First-principles data

With r²SCAN0, we obtain for HfSn4S7Se3 (P3m1) a calculated band gap E<sub>g</sub> of 2.37 eV.

With OFR2, we obtain for In2AlSb3 (I4/mmm) (+3% uniaxial strain along [110], other dimensions held) a calculated band gap E<sub>g</sub> of 0.00 eV.

Calculations on VMn<sub>2</sub>Ge (P4/mmm, #123) ((100) biaxial strain, ε = +1.2%) with PBEsol+DMFT yield a calculated band gap E<sub>g</sub> of 0.00 eV.

Calculations on Fe5Ni6Al (Immm) (+1.5% uniaxial strain along [001]) with BEEF-vdW yield a calculated band gap E<sub>g</sub> of 0.00 eV.